Calculated properties

Compound, System, Method, Remark, ²H quadrupolar coupling constant (C_Q) [MHz], Quadrupolar asymmetry parameter ηQ
amorphous InGaZnO4 (cooled at 270 K/ps), "H atom (of a hydroxyl; nearest O at 0.990 and 1.85 Å; its O has Zn at 1.96 Å (which has 4 O), Zn at 1.99 Å (4 O), Zn at 2.16 Å (5 O)) at an O vacancy holding two H (charge +2; as one H on metal and a hydroxyl; the missing O was bonded to 2 Ga and 1 Zn; nearest metals Ga at 1.8 Å, Zn at 1.9 Å, Ga at 2.4 Å, In at 2.8 Å and Zn at 3.6 Å)", LAK on r2SCAN geometries, "such values missed their lab check, which had only other elements; a learned potential made the glass; includes a lasting rearrangement of the glass", 0.219, 0.03